| compound | space group | system | functional | remark | result |
|---|---|---|---|---|---|
| IrSi | Pnma | antisite disorder, long-range order parameter 0.76, where 1 is ordered and 0 random, atoms at rest, averaged over directions | LDA + Kubo-Greenwood on PBEsol geometries | not checked against measurements; the true value may be far higher, owing to localization; part may come from the host's own distortion; the lattice partly rebuilt itself on relaxing; a cell changed shape, which a film might not allow | residual resistivity 323 μΩ cm |
| an O vacancy with added H near the interface of amorphous HfO2 on amorphous SiO2 | - | 1.2 Å into the amorphous HfO2 from interface 1 | DFT-HSE06 | one site in one model | net spin moment (charge state 0) 1 μB; length of the H atom's shortest bond, to Hf (charge state 0) 1.935 Å; intrinsic atomic orbital (IAO) charge of the H atom (charge state 0) -0.31 e; largest Hirshfeld spin of one atom, on Hf (charge state 0) 0.36 μB |